DFT results

We ran DFT (PBEsol) on Hg8N4I3Cl in P-3m1 (remark: doubtful: the cell and its end members may not have kept one structure) and found that its mixing energy relative to Hg$_{2}$NCl and Hg$_{2}$NI in the P63/mmc structure is 0.939 meV/atom.